Computed values

Q: What does DFT (LDA) give for magnesium- and germanium-codoped wurtzite GaN, with 8.33% and 8.33% of cation sites occupied, respectively (fully relaxed, single Ga$_{40}$Mg$_4$Ge$_4$N$_{48}$ SQS) (remark: not checked against measurements)?
A: The thickness-extensional coupling factor squared, k_t² is 2.0 %.

Q: What does DFT-HSE06 give for wurtzite AlN with In on 8.33% of the cation sites and Y on 8.33% of the cation sites (stress-free, one quasi-random Al40In4Y4N48 cell) (remark: the same calculation in r2SCAN+rVV10 missed its lab check)?
A: The thickness-extensional coupling factor squared, k_t² is 7.6 %.

Task: estimate the DFT-PBEsol result for wurtzite Al0.75Sc0.25N with P on 4.17% of the anion sites (stress-free, one quasi-random Al36Sc12P2N46 cell) (remark: the same calculation in r2SCAN+rVV10 missed its lab check).
Answer: thickness-extensional coupling factor squared, k_t² 13.9 %

Task: estimate the r2SCAN+rVV10 result for zinc- and titanium-codoped wurtzite AlN, with 25% and 25% of cation sites occupied, respectively (fully relaxed, single Al$_{24}$Zn$_{12}$Ti$_{12}$N$_{48}$ SQS) (remark: this method missed its lab check).
Answer: thickness-extensional coupling factor squared, k_t² 7.5 %

Task: estimate the DFT-PBEsol result for zinc- and germanium-codoped wurtzite GaN, with 8.33% and 8.33% of cation sites occupied, respectively (fully relaxed, single Ga$_{40}$Zn$_4$Ge$_4$N$_{48}$ SQS) (remark: not checked against measurements).
Answer: thickness-extensional coupling factor squared, k_t² 1.3 %

Q: What does DFT-PBEsol give for wurtzite Al0.67Sc0.33N with Ga on 8.33% of the cation sites ((0001) film at +2% biaxial strain, one quasi-random Al28Sc16Ga4N48 cell) (remark: the same calculation in r2SCAN+rVV10 missed its lab check)?
A: The thickness-extensional coupling factor squared, k_t² is 36.5 %.

Q: What does DFT (LDA) give for Sc-substituted wurtzite GaN (16.7% cation-site substitution) ((0001) film, -2% epitaxial strain, one Ga$_{40}$Sc$_8$N$_{48}$ SQS supercell) (remark: not checked against measurements)?
A: The thickness-extensional coupling factor squared, k_t² is 1.7 %.

Q: What does DFT (LDA) give for Be-substituted wurtzite ZnO (50% cation-site substitution) (fully relaxed, single Zn$_{24}$Be$_{24}$O$_{48}$ SQS) (remark: not checked against measurements; functionals disagree widely)?
A: The thickness-extensional coupling factor squared, k_t² is 2.7 %.

Q: What does r2SCAN+rVV10 give for Cd-substituted wurtzite ZnO (41.7% cation-site substitution) (fully relaxed, single Zn$_{28}$Cd$_{20}$O$_{48}$ SQS) (remark: not checked against measurements; the gap is narrow, which makes responses unsure)?
A: The thickness-extensional coupling factor squared, k_t² is 11.9 %.

Task: estimate the DFT-PBEsol result for Y-substituted wurtzite Al$_{0.67}$Sc$_{0.33}$N (4.17% cation-site substitution) (fully relaxed, single Al$_{30}$Sc$_{16}$Y$_2$N$_{48}$ SQS) (remark: the same calculation in r2SCAN+rVV10 missed its lab check).
Answer: thickness-extensional coupling factor squared, k_t² 26.2 %

Task: estimate the DFT-PBEsol result for magnesium- and tantalum-codoped wurtzite AlN, with 16.7% and 8.33% of cation sites occupied, respectively ((0001) film, 0% epitaxial strain, one Al$_{36}$Mg$_8$Ta$_4$N$_{48}$ SQS supercell) (remark: the same calculation in r2SCAN+rVV10 missed its lab check).
Answer: thickness-extensional coupling factor squared, k_t² 12.3 %

Q: What does DFT (LDA) give for (C, O)-codoped wurtzite AlN (2.08% and 2.08% of anion sites, respectively) (Al$_{48}$CN$_{46}$O supercell, zero stress) (remark: the same calculation in r2SCAN+rVV10 missed its lab check)?
A: The thickness-extensional coupling factor squared, k_t² is 6.5 %.

Task: estimate the DFT (LDA) result for zinc- and vanadium-codoped wurtzite AlN, with 8.33% and 4.17% of cation sites occupied, respectively (fully relaxed, single Al$_{42}$Zn$_4$V$_2$N$_{48}$ SQS) (remark: the same calculation in r2SCAN+rVV10 missed its lab check).
Answer: thickness-extensional coupling factor squared, k_t² 6.9 %

Q: What does DFT-PBEsol give for wurtzite GaN with Ca on 4.17% of the cation sites and Ti on 4.17% of the cation sites (stress-free, one quasi-random Ga44Ca2Ti2N48 cell) (remark: not checked against measurements)?
A: The thickness-extensional coupling factor squared, k_t² is 2.0 %.

Q: What does DFT-PBEsol give for strontium- and germanium-codoped wurtzite AlN, with 8.33% and 8.33% of cation sites occupied, respectively (fully relaxed, single Al$_{40}$Sr$_4$Ge$_4$N$_{48}$ SQS) (remark: the same calculation in r2SCAN+rVV10 missed its lab check)?
A: The thickness-extensional coupling factor squared, k_t² is 5.7 %.

Q: What does r2SCAN+rVV10 give for wurtzite AlN with P on 8.33% of the anion sites (stress-free, Al48P4N44 cell) (remark: this method missed its lab check)?
A: The thickness-extensional coupling factor squared, k_t² is 6.5 %.

Task: estimate the DFT (LDA) result for magnesium- and silicon-codoped wurtzite Al$_{0.75}$Sc$_{0.25}$N, with 4.17% and 4.17% of cation sites occupied, respectively (fully relaxed, single Al$_{32}$Sc$_{12}$Si$_2$Mg$_2$N$_{48}$ SQS) (remark: the same calculation in r2SCAN+rVV10 missed its lab check).
Answer: thickness-extensional coupling factor squared, k_t² 19.7 %

Task: estimate the DFT-PBEsol result for Ge-substituted wurtzite AlN (cation-site fraction 18.8%) with compensating cation vacancies (cation-site fraction 6.25%) (fully relaxed, single Al$_{36}$Ge$_9$N$_{48}$ SQS) (remark: the same calculation in r2SCAN+rVV10 missed its lab check).
Answer: thickness-extensional coupling factor squared, k_t² 7.4 %

Task: estimate the DFT-r2SCAN result for calcium- and tin-codoped wurtzite AlN, with 16.7% and 16.7% of cation sites occupied, respectively (fully relaxed, single Al$_{32}$Ca$_8$Sn$_8$N$_{48}$ SQS) (remark: the same calculation in r2SCAN+rVV10 missed its lab check).
Answer: thickness-extensional coupling factor squared, k_t² 6.3 %

Task: estimate the DFT (LDA) result for wurtzite AlN with Mg on 16.7% of the cation sites and Ti on 16.7% of the cation sites ((0001) film at -3% biaxial strain, one quasi-random Al32Mg8Ti8N48 cell) (remark: the same calculation in r2SCAN+rVV10 missed its lab check).
Answer: thickness-extensional coupling factor squared, k_t² 4.4 %

Q: What does DFT-HSE06 give for Ga-substituted wurtzite Al$_{0.83}$Sc$_{0.17}$N (16.7% cation-site substitution) (fully relaxed, single Al$_{32}$Sc$_8$Ga$_8$N$_{48}$ SQS) (remark: the same calculation in r2SCAN+rVV10 missed its lab check)?
A: The thickness-extensional coupling factor squared, k_t² is 10.0 %.

Q: What does DFT-r2SCAN give for wurtzite AlN with La on 8.33% of the cation sites ((0001) film at -1% biaxial strain, one quasi-random Al44La4N48 cell) (remark: the same calculation in r2SCAN+rVV10 missed its lab check)?
A: The thickness-extensional coupling factor squared, k_t² is 4.4 %.

Task: estimate the DFT-r2SCAN result for calcium- and hafnium-codoped wurtzite GaN, with 12.5% and 12.5% of cation sites occupied, respectively (fully relaxed, single Ga$_{36}$Ca$_6$Hf$_6$N$_{48}$ SQS) (remark: not checked against measurements).
Answer: thickness-extensional coupling factor squared, k_t² 5.5 %

Task: estimate the r2SCAN+rVV10 result for Hf-substituted wurtzite AlN (cation-site fraction 6.25%) with compensating cation vacancies (cation-site fraction 2.08%) ((0001) film, 0% epitaxial strain, one Al$_{44}$Hf$_3$N$_{48}$ SQS supercell) (remark: this method missed its lab check).
Answer: thickness-extensional coupling factor squared, k_t² 9.1 %